Calculated properties

With r2SCAN, we obtain for Mo2CoSn in Pmmm (remark: the magnetic order is undecided) a maximum local magnetic moment of 1.41 μB, a magnetic polarization J of 0.00 T and a Fermi-level spin polarization magnitude of 0.00 %. With r2SCAN+rVV10, we obtain for Sn2OS3 in P-1 a ρ of 4.63 g/cm^3, an energy relative to competing phases of 115 meV/atom and a cohesion energy of 3.93 eV atom⁻¹. Calculations on CoAlCrBSe6 in P-3 with r2SCAN+rVV10 yield a ρ of 5.09 g/cm^3, an energy relative to competing phases of 68 meV/atom, a cohesion energy of 4.06 eV atom⁻¹ and a Fermi-level density of states of 0.24 per eV per atom. With r2SCAN+U, we obtain for Gd2VO5 in P21/c a formation energy from the elements of -3.35 eV atom⁻¹. With r2SCAN, we obtain for Fe2OsAl in Imma a volume per atom of 13.0 Å³/atom. Calculations on V8O19 in P1 with r2SCAN yield a ρ of 3.87 g/cm^3, an energy relative to competing phases of 41 meV/atom and a cohesion energy of 5.86 eV atom⁻¹. Calculations on V5Tc5O24 in P1 with HSE06 yield a maximum local magnetic moment of 1.50 μB and a magnetic polarization J of 0.00 T. Experimentally, CuBi (NiAs type, P63/mmc) has a band gap of 0 eV (a metal, no gap). Calculations on CuBi in P21/c with LDA yield a theoretical band-gap energy of 0.00 eV. Calculations on Ca2Pd2O5 in Pbam with r2SCAN yield a magnetization M of 0.00 μB/atom. Calculations on a (01-1)-oriented surface of Fe13Si2 in P-1 with r2SCAN yield a workfunction of 4.05 eV. With r2SCAN, we obtain for LaTi4Pd2 in P4/nmm (remark: the magnetic order is undecided) a maximum local magnetic moment of 0.95 μB, a magnetic polarization J of 0.12 T, a Fermi-level spin polarization magnitude of 11 % and an energy by which FM order is favored over the best competing order of 2 meV per magnetic atom. Calculations on Mg3IrO5 in Pmn21 with r2SCAN yield a formation energy from the elements of -2.22 eV atom⁻¹. With r2SCAN+U, we obtain for Co2Mn3O8 in Pmn21 a magnetization M of 0.23 μB/atom. With r2SCAN, we obtain for Fe9BeAl17 in I4mm a volume per atom of 12.4 Å³/atom. With HSE06+D3, we obtain for vanadium diselenide in Pa-3 a volume per atom of 19.4 Å³/atom. With r2SCAN, we obtain for Mn3Be in Pm-3n a volume per atom of 12.0 Å³/atom.